Relaxed structures from a DFT study of a neutral Bi atom on Si's site in clean Si(001)-2×1, with its top two layers of Ge

They can include metastable forms and reference structures, such as a clean host or a free molecule. Learned potentials proposed many of the starting structures, and made any amorphous part.

A slab (BiGe32H32Si191, net moment 1 μB), relaxed in r2SCAN+rVV10 with the first 64 atoms held:
256
Lattice="15.3748 0 0 0 15.3748 0 0 0 32.5" pbc="T T F"
H 1.133 1.922 6
H 2.711 1.922 6
H 4.977 1.922 6
H 6.554 1.922 6
H 8.82 1.922 6
H 10.398 1.922 6
H 12.664 1.922 6
H 14.242 1.922 6
H 1.133 5.766 6
H 2.711 5.766 6
H 4.977 5.766 6
H 6.554 5.766 6
H 8.82 5.766 6
H 10.398 5.766 6
H 12.664 5.766 6
H 14.242 5.766 6
H 1.133 9.609 6
H 2.711 9.609 6
H 4.977 9.609 6
H 6.554 9.609 6
H 8.82 9.609 6
H 10.398 9.609 6
H 12.664 9.609 6
H 14.242 9.609 6
H 1.133 13.453 6
H 2.711 13.453 6
H 4.977 13.453 6
H 6.554 13.453 6
H 8.82 13.453 6
H 10.398 13.453 6
H 12.664 13.453 6
H 14.242 13.453 6
Si 0 1.922 6.968
Si 3.844 1.922 6.968
Si 7.687 1.922 6.968
Si 11.531 1.922 6.968
Si 0 5.766 6.968
Si 3.844 5.766 6.968
Si 7.687 5.766 6.968
Si 11.531 5.766 6.968
Si 0 9.609 6.968
Si 3.844 9.609 6.968
Si 7.687 9.609 6.968
Si 11.531 9.609 6.968
Si 0 13.453 6.968
Si 3.844 13.453 6.968
Si 7.687 13.453 6.968
Si 11.531 13.453 6.968
Si 0 0 8.327
Si 3.844 0 8.327
Si 7.687 0 8.327
Si 11.531 0 8.327
Si 0 3.844 8.327
Si 3.844 3.844 8.327
Si 7.687 3.844 8.327
Si 11.531 3.844 8.327
Si 0 7.687 8.327
Si 3.844 7.687 8.327
Si 7.687 7.687 8.327
Si 11.531 7.687 8.327
Si 0 11.531 8.327
Si 3.844 11.531 8.327
Si 7.687 11.531 8.327
Si 11.531 11.531 8.327
Si 1.921 3.843 9.682
Si 5.766 3.842 9.687
Si 9.609 3.842 9.682
Si 13.454 3.843 9.687
Si 1.921 7.688 9.682
Si 5.765 7.689 9.687
Si 9.609 7.689 9.682
Si 13.454 7.688 9.687
Si 1.92 11.536 9.68
Si 5.766 11.533 9.688
Si 9.609 11.533 9.683
Si 13.455 11.535 9.685
Si 1.92 15.37 9.68
Si 5.766 15.373 9.687
Si 9.609 15.373 9.683
Si 13.454 15.371 9.685
Si 1.915 1.916 11.032
Si 5.764 1.92 11.048
Si 9.61 1.92 11.039
Si 13.46 1.916 11.042
Si 1.919 5.766 11.038
Si 5.762 5.766 11.046
Si 9.612 5.766 11.037
Si 13.456 5.766 11.047
Si 1.915 9.615 11.033
Si 5.765 9.611 11.048
Si 9.61 9.611 11.04
Si 13.46 9.615 11.042
Si 1.921 13.453 11.043
Si 9.609 13.453 11.043
Si 5.765 13.453 11.052
Si 13.453 13.453 11.051
Si 0.006 1.918 12.405
Si 3.829 1.908 12.391
Si 7.692 1.917 12.404
Si 11.535 1.908 12.391
Si 0.006 5.766 12.407
Si 3.836 5.765 12.401
Si 7.692 5.765 12.396
Si 11.529 5.766 12.401
Si 0.006 9.613 12.405
Si 3.829 9.624 12.391
Si 7.692 9.613 12.405
Si 11.535 9.624 12.391
Si 0.005 13.453 12.407
Si 3.839 13.453 12.408
Si 7.692 13.453 12.408
Si 11.526 13.453 12.408
Si 3.811 3.828 13.742
Si 11.544 3.828 13.742
Si 3.815 7.704 13.741
Si 11.548 7.704 13.741
Si 0.01 -0.001 13.769
Si 3.835 -0.001 13.768
Si 7.697 -0.001 13.771
Si 11.528 -0.001 13.768
Si 0.007 3.841 13.764
Si 7.694 3.846 13.756
Si 0.01 7.69 13.766
Si 7.697 7.684 13.758
Si 0.006 11.532 13.768
Si 3.831 11.533 13.77
Si 7.693 11.531 13.77
Si 11.524 11.533 13.769
Si 1.915 3.84 15.147
Si 5.743 3.803 15.072
Si 9.628 3.804 15.106
Si 13.456 3.839 15.112
Si 1.921 7.692 15.147
Si 5.745 7.727 15.072
Si 9.634 7.726 15.106
Si 13.459 7.693 15.113
Si 1.918 11.534 15.148
Si 5.763 11.534 15.113
Si 9.607 11.534 15.146
Si 13.453 11.534 15.114
Si 1.924 15.373 15.148
Si 5.765 15.372 15.113
Si 9.613 15.371 15.146
Si 13.456 15.373 15.114
Si 5.558 5.765 16.323
Si 9.813 5.764 16.373
Si 1.918 1.919 16.517
Si 5.754 1.915 16.476
Si 9.619 1.915 16.522
Si 13.457 1.919 16.467
Si 1.897 5.766 16.512
Si 13.479 5.766 16.462
Si 1.918 9.613 16.516
Si 5.754 9.616 16.474
Si 9.618 9.616 16.522
Si 13.457 9.613 16.467
Si 1.92 13.453 16.519
Si 5.763 13.453 16.474
Si 9.611 13.452 16.52
Si 13.454 13.453 16.471
Si 7.662 1.862 17.847
Si 7.661 9.661 17.847
Si 3.86 1.917 17.859
Si 11.563 1.917 17.855
Si 15.349 1.917 17.857
Si 3.816 5.763 17.873
Bi 7.66 5.766 17.878
Si 11.611 5.762 17.871
Si 15.35 5.77 17.864
Si 3.86 9.621 17.859
Si 11.564 9.622 17.855
Si 15.35 9.61 17.857
Si 3.866 13.451 17.857
Si 7.662 13.455 17.855
Si 11.557 13.45 17.855
Si 15.35 13.456 17.857
Si 15.326 0 19.226
Si 3.888 3.832 19.227
Si 11.584 3.831 19.225
Si 15.348 3.84 19.212
Si 3.867 7.7 19.214
Si 11.563 7.7 19.207
Si 15.328 7.693 19.226
Si 3.888 11.536 19.23
Si 11.578 11.536 19.227
Si 15.348 11.533 19.213
Si 7.66 11.557 19.226
Si 7.639 15.348 19.241
Si 3.866 15.371 19.217
Si 11.557 15.371 19.213
Si 7.666 3.619 19.385
Si 7.642 7.909 19.395
Si 1.912 0.001 20.509
Si 1.925 3.842 20.509
Si 1.915 7.692 20.511
Si 1.925 11.533 20.508
Si 9.618 11.532 20.511
Si 9.609 15.372 20.514
Si 9.661 3.817 20.567
Si 9.649 7.711 20.559
Si 13.429 0.001 20.654
Si 5.743 3.818 20.716
Si 13.477 3.843 20.659
Si 5.699 7.715 20.716
Si 13.432 7.692 20.658
Si 5.779 11.535 20.666
Si 13.474 11.532 20.655
Si 5.735 15.371 20.666
Si 1.921 1.921 21.843
Si 1.921 5.766 21.835
Si 1.925 9.615 21.844
Si 1.915 13.454 21.84
Si 9.605 13.45 21.841
Si 9.625 1.891 21.887
Si 9.598 5.767 21.854
Si 9.632 9.635 21.88
Si 13.45 1.919 22.039
Si 13.448 5.768 22.033
Si 13.45 9.614 22.04
Si 13.445 13.455 22.032
Si 5.742 1.894 22.083
Si 5.767 5.766 22.062
Si 5.748 9.638 22.083
Si 5.757 13.453 22.051
Ge 0.053 1.783 23.372
Ge 7.741 1.777 23.396
Ge 3.763 2.047 23.406
Ge 11.496 2.056 23.413
Ge 3.775 5.631 23.381
Ge 11.472 5.642 23.375
Ge 0.054 5.899 23.365
Ge 7.747 5.899 23.393
Ge 0.056 9.471 23.369
Ge 7.75 9.479 23.389
Ge 3.767 9.765 23.409
Ge 11.493 9.768 23.41
Ge 3.772 13.318 23.385
Ge 11.469 13.322 23.37
Ge 0.045 13.586 23.368
Ge 7.744 13.587 23.377
Ge 10.565 0.001 24.226
Ge 0.956 3.842 24.218
Ge 8.65 3.836 24.232
Ge 2.866 7.692 24.222
Ge 10.569 7.703 24.221
Ge 0.951 11.532 24.22
Ge 8.659 11.537 24.235
Ge 2.843 15.366 24.231
Ge 3.314 3.851 25.075
Ge 11.012 3.862 25.067
Ge 0.503 7.682 25.055
Ge 8.212 7.691 25.071
Ge 3.302 11.548 25.088
Ge 11.021 11.56 25.085
Ge 0.481 15.368 25.061
Ge 8.203 15.362 25.076

A slab (BiGe32H32Si191, net moment 1 μB), relaxed in r2SCAN+rVV10 with the first 64 atoms held:
256
Lattice="15.3748 0 0 0 15.3748 0 0 0 32.5" pbc="T T F"
H 1.133 1.922 6
H 2.711 1.922 6
H 4.977 1.922 6
H 6.554 1.922 6
H 8.82 1.922 6
H 10.398 1.922 6
H 12.664 1.922 6
H 14.242 1.922 6
H 1.133 5.766 6
H 2.711 5.766 6
H 4.977 5.766 6
H 6.554 5.766 6
H 8.82 5.766 6
H 10.398 5.766 6
H 12.664 5.766 6
H 14.242 5.766 6
H 1.133 9.609 6
H 2.711 9.609 6
H 4.977 9.609 6
H 6.554 9.609 6
H 8.82 9.609 6
H 10.398 9.609 6
H 12.664 9.609 6
H 14.242 9.609 6
H 1.133 13.453 6
H 2.711 13.453 6
H 4.977 13.453 6
H 6.554 13.453 6
H 8.82 13.453 6
H 10.398 13.453 6
H 12.664 13.453 6
H 14.242 13.453 6
Si 0 1.922 6.968
Si 3.844 1.922 6.968
Si 7.687 1.922 6.968
Si 11.531 1.922 6.968
Si 0 5.766 6.968
Si 3.844 5.766 6.968
Si 7.687 5.766 6.968
Si 11.531 5.766 6.968
Si 0 9.609 6.968
Si 3.844 9.609 6.968
Si 7.687 9.609 6.968
Si 11.531 9.609 6.968
Si 0 13.453 6.968
Si 3.844 13.453 6.968
Si 7.687 13.453 6.968
Si 11.531 13.453 6.968
Si 0 0 8.327
Si 3.844 0 8.327
Si 7.687 0 8.327
Si 11.531 0 8.327
Si 0 3.844 8.327
Si 3.844 3.844 8.327
Si 7.687 3.844 8.327
Si 11.531 3.844 8.327
Si 0 7.687 8.327
Si 3.844 7.687 8.327
Si 7.687 7.687 8.327
Si 11.531 7.687 8.327
Si 0 11.531 8.327
Si 3.844 11.531 8.327
Si 7.687 11.531 8.327
Si 11.531 11.531 8.327
Si 1.922 0 9.685
Si 5.765 0 9.689
Si 9.61 0 9.684
Si 13.453 0 9.69
Si 1.922 3.842 9.687
Si 5.758 3.823 9.676
Si 9.617 3.823 9.672
Si 13.453 3.842 9.692
Si 1.922 7.688 9.688
Si 5.768 7.688 9.686
Si 9.607 7.687 9.681
Si 13.453 7.687 9.693
Si 1.922 11.533 9.687
Si 13.453 11.533 9.692
Si 5.758 11.552 9.676
Si 9.617 11.552 9.672
Si 1.92 1.92 11.046
Si 5.727 5.746 11.022
Si 9.648 5.746 11.013
Si 1.918 5.764 11.045
Si 1.918 9.611 11.046
Si 5.727 9.629 11.022
Si 9.648 9.629 11.014
Si 1.92 13.455 11.046
Si 5.762 1.915 11.06
Si 9.613 1.915 11.051
Si 13.455 1.92 11.055
Si 13.457 5.764 11.055
Si 13.457 9.61 11.055
Si 5.762 13.46 11.06
Si 9.613 13.459 11.051
Si 13.455 13.454 11.055
Si 7.693 5.56 12.275
Si 7.692 9.815 12.276
Si 0.005 1.92 12.415
Si 3.834 1.917 12.414
Si 7.693 1.895 12.413
Si 11.53 1.917 12.414
Si 0.005 5.763 12.418
Si 3.829 5.755 12.421
Si 11.535 5.755 12.422
Si 0.005 9.612 12.418
Si 3.829 9.62 12.421
Si 11.535 9.62 12.422
Si 0.005 13.454 12.414
Si 3.834 13.458 12.414
Si 7.692 13.48 12.412
Si 11.53 13.458 12.414
Si 0.006 0 13.777
Si 3.83 0 13.782
Si 7.694 0 13.79
Si 11.525 0 13.782
Si 0.01 3.841 13.778
Si 3.828 3.835 13.78
Si 7.698 3.788 13.798
Si 11.535 3.835 13.78
Si 0.007 7.687 13.775
Si 3.775 7.688 13.769
Bi 7.695 7.687 13.8
Si 11.578 7.687 13.771
Si 0.01 11.534 13.778
Si 3.828 11.541 13.78
Si 11.535 11.541 13.78
Si 7.697 11.587 13.798
Si 5.759 0 15.128
Si 13.454 0 15.126
Si 5.754 3.837 15.125
Si 13.46 3.84 15.129
Si 13.48 7.687 15.139
Si 5.754 11.539 15.125
Si 13.46 11.535 15.129
Si 1.916 0 15.16
Si 9.612 0 15.161
Si 1.919 3.84 15.163
Si 9.626 3.837 15.16
Si 1.891 7.687 15.172
Si 1.919 11.535 15.163
Si 9.626 11.538 15.16
Si 5.544 7.688 15.289
Si 9.827 7.687 15.324
Si 1.92 1.919 16.531
Si 5.762 1.919 16.488
Si 9.613 1.918 16.536
Si 13.456 1.919 16.484
Si 5.741 5.722 16.532
Si 1.917 5.759 16.535
Si 13.458 5.759 16.486
Si 1.917 9.616 16.534
Si 13.458 9.616 16.486
Si 5.741 9.653 16.532
Si 1.92 13.456 16.532
Si 5.762 13.456 16.488
Si 9.613 13.456 16.536
Si 13.455 13.456 16.484
Si 9.636 5.722 16.582
Si 9.636 9.652 16.581
Si 3.864 1.918 17.871
Si 7.663 1.924 17.867
Si 11.562 1.917 17.872
Si 15.35 1.923 17.87
Si 3.843 5.751 17.903
Si 7.663 5.765 17.883
Si 11.585 5.75 17.903
Si 15.35 5.758 17.876
Si 3.843 9.624 17.902
Si 7.663 9.61 17.883
Si 11.584 9.624 17.902
Si 15.35 9.616 17.876
Si 3.864 13.457 17.872
Si 7.662 13.45 17.868
Si 11.562 13.457 17.872
Si 15.35 13.451 17.871
Si 3.89 0 19.24
Si 7.662 0 19.223
Si 11.582 0 19.24
Si 15.349 0 19.226
Si 3.858 3.828 19.246
Si 7.641 3.838 19.242
Si 11.57 3.826 19.247
Si 15.327 3.838 19.243
Si 3.888 7.688 19.246
Si 7.663 7.687 19.236
Si 11.585 7.687 19.248
Si 15.349 7.687 19.225
Si 3.857 11.548 19.246
Si 7.64 11.536 19.242
Si 11.57 11.547 19.246
Si 15.327 11.536 19.243
Si 1.926 0.001 20.52
Si 9.616 0 20.515
Si 1.907 3.836 20.533
Si 9.605 3.841 20.521
Si 1.924 7.688 20.523
Si 9.62 7.687 20.523
Si 1.906 11.539 20.534
Si 9.605 11.532 20.521
Si 5.788 0 20.666
Si 13.478 0 20.671
Si 5.743 3.841 20.671
Si 13.441 3.835 20.684
Si 5.785 7.688 20.673
Si 13.481 7.687 20.676
Si 5.743 11.533 20.672
Si 13.441 11.538 20.684
Si 9.611 9.61 21.849
Si 1.917 1.916 21.859
Si 9.608 1.918 21.85
Si 1.92 5.766 21.854
Si 9.61 5.763 21.852
Si 1.92 9.61 21.853
Si 1.917 13.461 21.862
Si 9.609 13.455 21.85
Si 5.767 1.919 22.049
Si 5.766 5.764 22.049
Si 5.766 9.611 22.05
Si 5.767 13.455 22.049
Si 13.459 1.914 22.061
Si 13.456 5.764 22.055
Si 13.457 9.61 22.055
Si 13.459 13.459 22.06
Ge 3.788 1.784 23.386
Ge 11.473 1.784 23.385
Ge 0.06 2.049 23.4
Ge 7.745 2.056 23.385
Ge 0.059 5.627 23.391
Ge 7.746 5.628 23.383
Ge 3.786 5.902 23.384
Ge 11.474 5.902 23.385
Ge 3.787 9.474 23.384
Ge 11.474 9.474 23.385
Ge 0.06 9.742 23.392
Ge 7.746 9.745 23.383
Ge 0.059 13.32 23.402
Ge 7.746 13.317 23.383
Ge 3.788 13.592 23.386
Ge 11.472 13.592 23.385
Ge 8.655 -0.001 24.226
Ge 2.879 3.843 24.226
Ge 10.562 3.844 24.221
Ge 0.972 7.684 24.23
Ge 8.655 7.686 24.223
Ge 2.879 11.534 24.225
Ge 10.562 11.533 24.223
Ge 0.977 15.371 24.246
Ge 3.343 0.001 25.079
Ge 11.014 0.001 25.073
Ge 0.52 3.841 25.077
Ge 8.203 3.842 25.07
Ge 3.334 7.688 25.072
Ge 11.014 7.689 25.071
Ge 0.521 11.527 25.078
Ge 8.203 11.53 25.069

A slab (BiGe32H32Si191, net moment 1 μB), relaxed in r2SCAN+rVV10 with the first 64 atoms held:
256
Lattice="15.3748 0 0 0 15.3748 0 0 0 32.5" pbc="T T F"
H 1.133 1.922 6
H 2.711 1.922 6
H 4.977 1.922 6
H 6.554 1.922 6
H 8.82 1.922 6
H 10.398 1.922 6
H 12.664 1.922 6
H 14.242 1.922 6
H 1.133 5.766 6
H 2.711 5.766 6
H 4.977 5.766 6
H 6.554 5.766 6
H 8.82 5.766 6
H 10.398 5.766 6
H 12.664 5.766 6
H 14.242 5.766 6
H 1.133 9.609 6
H 2.711 9.609 6
H 4.977 9.609 6
H 6.554 9.609 6
H 8.82 9.609 6
H 10.398 9.609 6
H 12.664 9.609 6
H 14.242 9.609 6
H 1.133 13.453 6
H 2.711 13.453 6
H 4.977 13.453 6
H 6.554 13.453 6
H 8.82 13.453 6
H 10.398 13.453 6
H 12.664 13.453 6
H 14.242 13.453 6
Si 0 1.922 6.968
Si 3.844 1.922 6.968
Si 7.687 1.922 6.968
Si 11.531 1.922 6.968
Si 0 5.766 6.968
Si 3.844 5.766 6.968
Si 7.687 5.766 6.968
Si 11.531 5.766 6.968
Si 0 9.609 6.968
Si 3.844 9.609 6.968
Si 7.687 9.609 6.968
Si 11.531 9.609 6.968
Si 0 13.453 6.968
Si 3.844 13.453 6.968
Si 7.687 13.453 6.968
Si 11.531 13.453 6.968
Si 0 0 8.327
Si 3.844 0 8.327
Si 7.687 0 8.327
Si 11.531 0 8.327
Si 0 3.844 8.327
Si 3.844 3.844 8.327
Si 7.687 3.844 8.327
Si 11.531 3.844 8.327
Si 0 7.687 8.327
Si 3.844 7.687 8.327
Si 7.687 7.687 8.327
Si 11.531 7.687 8.327
Si 0 11.531 8.327
Si 3.844 11.531 8.327
Si 7.687 11.531 8.327
Si 11.531 11.531 8.327
Si 1.922 0 9.685
Si 5.765 0 9.689
Si 9.61 0 9.684
Si 13.453 0 9.69
Si 1.922 3.842 9.687
Si 5.758 3.823 9.676
Si 9.617 3.823 9.672
Si 13.453 3.842 9.692
Si 1.922 7.687 9.688
Si 5.768 7.688 9.686
Si 9.607 7.687 9.682
Si 13.452 7.687 9.693
Si 1.922 11.533 9.687
Si 13.453 11.533 9.692
Si 5.758 11.552 9.676
Si 9.617 11.552 9.672
Si 1.92 1.92 11.046
Si 5.727 5.746 11.022
Si 9.648 5.746 11.013
Si 1.918 5.764 11.046
Si 1.917 9.611 11.045
Si 5.727 9.629 11.022
Si 9.647 9.629 11.013
Si 1.92 13.455 11.046
Si 5.762 1.916 11.06
Si 9.613 1.915 11.051
Si 13.455 1.92 11.055
Si 13.457 5.764 11.055
Si 13.456 9.61 11.055
Si 5.762 13.459 11.06
Si 9.613 13.459 11.051
Si 13.455 13.454 11.055
Si 7.692 5.561 12.276
Si 7.691 9.814 12.275
Si 0.005 1.92 12.414
Si 3.834 1.918 12.414
Si 7.693 1.895 12.412
Si 11.531 1.917 12.414
Si 0.005 5.763 12.418
Si 3.829 5.754 12.421
Si 11.534 5.755 12.422
Si 0.005 9.611 12.418
Si 3.829 9.621 12.421
Si 11.534 9.62 12.422
Si 0.005 13.455 12.414
Si 3.834 13.458 12.414
Si 7.693 13.48 12.413
Si 11.53 13.457 12.414
Si 0.01 0 13.778
Si 3.834 0.001 13.78
Si 7.698 0 13.791
Si 11.529 0 13.78
Si 0.007 3.84 13.777
Si 3.825 3.834 13.781
Si 7.694 3.788 13.796
Si 11.531 3.834 13.781
Si 0.01 7.687 13.776
Si 3.78 7.688 13.767
Bi 7.701 7.688 13.802
Si 11.582 7.688 13.77
Si 0.007 11.534 13.777
Si 3.825 11.541 13.781
Si 11.531 11.54 13.781
Si 7.694 11.586 13.796
Si 5.762 0.001 15.127
Si 13.457 0 15.126
Si 5.752 3.836 15.125
Si 13.457 3.84 15.129
Si 13.483 7.688 15.139
Si 5.752 11.538 15.125
Si 13.457 11.534 15.129
Si 1.923 0 15.159
Si 9.618 0 15.161
Si 1.913 3.84 15.163
Si 9.619 3.837 15.16
Si 1.898 7.687 15.172
Si 1.914 11.535 15.163
Si 9.62 11.538 15.16
Si 5.547 7.689 15.288
Si 9.836 7.686 15.327
Si 1.92 1.919 16.532
Si 5.763 1.919 16.487
Si 9.614 1.918 16.536
Si 13.456 1.919 16.483
Si 5.742 5.723 16.531
Si 1.918 5.759 16.533
Si 13.459 5.759 16.486
Si 1.918 9.616 16.534
Si 13.459 9.616 16.486
Si 5.742 9.653 16.532
Si 1.92 13.456 16.53
Si 5.763 13.457 16.487
Si 9.613 13.456 16.535
Si 13.456 13.456 16.483
Si 9.636 5.721 16.582
Si 9.636 9.653 16.582
Si 3.864 1.924 17.871
Si 7.663 1.918 17.867
Si 11.562 1.923 17.872
Si 15.35 1.917 17.871
Si 3.844 5.745 17.901
Si 11.585 5.744 17.902
Si 7.664 5.77 17.882
Si 15.351 5.764 17.875
Si 3.844 9.631 17.903
Si 7.663 9.604 17.883
Si 11.585 9.631 17.903
Si 15.351 9.61 17.876
Si 3.864 13.452 17.87
Si 7.663 13.455 17.866
Si 11.562 13.452 17.871
Si 15.35 13.457 17.87
Si 3.867 0 19.225
Si 7.64 -0.001 19.236
Si 11.56 0 19.226
Si 15.327 0 19.239
Si 7.663 3.838 19.227
Si 15.349 3.839 19.229
Si 3.865 7.688 19.233
Si 7.641 7.687 19.249
Si 11.563 7.687 19.233
Si 15.327 7.687 19.238
Si 7.663 11.536 19.227
Si 15.349 11.536 19.228
Si 3.881 3.828 19.258
Si 11.593 3.827 19.26
Si 3.88 11.549 19.258
Si 11.593 11.549 19.26
Si 1.914 0 20.519
Si 9.604 0 20.515
Si 1.92 3.837 20.532
Si 9.618 3.842 20.52
Si 1.911 7.687 20.524
Si 9.608 7.687 20.521
Si 1.919 11.54 20.532
Si 9.618 11.534 20.52
Si 5.744 0 20.665
Si 13.434 0 20.671
Si 5.788 3.842 20.671
Si 13.486 3.836 20.684
Si 5.741 7.687 20.673
Si 13.436 7.687 20.675
Si 5.788 11.534 20.671
Si 13.486 11.539 20.684
Si 9.609 1.919 21.849
Si 9.61 5.764 21.849
Si 9.611 9.611 21.849
Si 9.609 13.456 21.849
Si 1.916 1.916 21.86
Si 1.92 5.765 21.853
Si 1.92 9.612 21.853
Si 1.917 13.46 21.859
Si 5.767 1.919 22.048
Si 5.766 5.764 22.049
Si 5.766 9.611 22.049
Si 5.767 13.455 22.049
Si 13.459 1.915 22.06
Si 13.457 5.765 22.054
Si 13.457 9.61 22.053
Si 13.46 13.46 22.061
Ge 0.059 1.776 23.401
Ge 7.746 1.783 23.383
Ge 3.787 2.057 23.384
Ge 11.472 2.057 23.383
Ge 3.787 5.628 23.385
Ge 11.474 5.629 23.384
Ge 0.059 5.9 23.392
Ge 7.747 5.901 23.383
Ge 0.059 9.471 23.391
Ge 7.747 9.473 23.382
Ge 3.786 9.747 23.383
Ge 11.474 9.746 23.384
Ge 3.788 13.318 23.385
Ge 11.473 13.318 23.384
Ge 0.06 13.596 23.401
Ge 7.746 13.591 23.385
Ge 2.882 0 24.233
Ge 10.559 0.001 24.225
Ge 0.969 3.84 24.23
Ge 8.656 3.842 24.223
Ge 2.878 7.688 24.224
Ge 10.562 7.688 24.222
Ge 0.971 11.531 24.228
Ge 8.657 11.531 24.221
Ge 0.526 -0.001 25.093
Ge 8.2 0 25.073
Ge 3.332 3.843 25.072
Ge 11.016 3.843 25.069
Ge 0.521 7.686 25.077
Ge 8.203 7.687 25.068
Ge 3.333 11.532 25.071
Ge 11.016 11.532 25.07
